First-principles data

Ga₂Mn₅O₈ (I-4) was studied in r2SCAN+U, where its net spin moment equals 0.00 μB per atom.
Within r2SCAN, ThSe₂O₇ (P2₁/c) (NSP calculation) is found to have a computed smallest direct band-gap energy Eg,dir of 4.67 eV.